Simulation summary

formula & system & method & remark & harmonic wavenumber [cm-1] \\
\hline
low-cristobalite SiO$_2$(101) (single-silanol coverage: 4.9 nm⁻²) & band of the symmetric C-H stretch of CH2 bonded to C and O (the higher in wavenumber of 2 such; one mode per cell) at the reacting site after the step O-HfCl3* + glycol → O-HfCl2(OCH2CH2OH)* + HCl (earlier: HfCl4 binds at O-H and loses Cl as HCl), 1.6 nm² per periodic cell & rev-vdW-DF2 & such values missed their lab check in r2SCAN+rVV10; the product may have lower forms & 2948 \\